First-principles data

The 20 O atoms (those within 4 Å of the defect) at an O vacancy holding one H (charge -1; as H on metal; the missing O was bonded to 1 In and 3 Zn; nearest metals In at 1.4 Å, Zn at 2.2 Å, Zn at 2.4 Å, Zn at 3.0 Å and In at 3.2 Å) in InGaZnO4 (amorphous) was studied in r2SCAN (remark: not checked against measurements; a learned potential made the glass; metals trap two of the electrons, and in HSE06 such forms are almost never as stable as charge +1; includes a lasting rearrangement of the glass; without the cell's charged background, about 0.2 eV higher per unit of positive charge), where its mean O 1s ΔBE (initial state, same atoms, defective minus defect-free) equals -0.10 eV.